First-principles data

C12H14Cl2N4Pd2 [P21/c, #14] | r2SCAN+rVV10 | m_e* at 30° from the (100) plane normal 5.3 m_e | electron effective mass m_e* at 6° to [10−1] 10 m_e
YAgAl2 [Cmcm] | r2SCAN meta-GGA | optical reflectivity R at 450 nm 54 % | optical reflectivity R at 550 nm 57 % | optical reflectivity R at 633 nm 57 % | optical reflectivity R at 650 nm 57 %
Ca2As2O7 [P-1] | r2SCAN meta-GGA | bulk modulus B_0 91 GPa
TaVGe [P4/nmm] | r2SCAN meta-GGA | shortest V–V distance 2.54 Å | first-neighbor distance r(V–Ge) 2.56 Å | first-neighbor distance r(Ta–Ge) 2.64 Å
HfTi3In3 [P63/m, #176] | r2SCAN meta-GGA | magnetic moment 0.00 μB/atom
layered lithium cobalt oxide [R-3m, #166] | r2SCAN+U | Co 3d electron count per atom (filled states) 7.2 | normalized first moment of the occupied Co 3d projected density of states about the VBM -2.05 eV | O 2p electron count per atom (filled states) 5.1 | normalized first moment of the occupied O 2p projected density of states about the VBM -3.37 eV
K4Hf5O12 [P-3m1] | r2SCAN shifted to the HSE06 gap | n(0) 1.89 | electronic contribution to the dielectric constant 3.57 | index of refraction at 589 nm 1.92 | long-wavelength birefringence 0.004 | birefringence at a wavelength of 589 nm 0.005 | ν_d 43
NaHoGeO4 [Pnma] | r2SCAN meta-GGA | average net Bader charge per Na atom 0.88 e | average net Bader charge per Ho atom 2.25 e | average net Bader charge per Ge atom 2.41 e | average net Bader charge per O atom -1.39 e
Sc3GeTe2 [C2/c] | r2SCAN meta-GGA | resistivity–mean free path product along the worst axis 29.0 ×10⁻¹⁶ Ω m²
ZrNiBN [P4/nmm, #129] | r2SCAN meta-GGA | average net Bader charge per Zr atom 2.05 e | average net Bader charge per Ni atom -0.26 e | average net Bader charge per B atom 0.30 e | average net Bader charge per N atom -2.09 e
La2Ni3AgSi4 [P-4m2] | r2SCAN meta-GGA | bulk modulus B_0 124 GPa
SnV2Cl6 [C2/m, #12] | r2SCAN+U+rVV10 | effective mass of electrons 2.30 m_e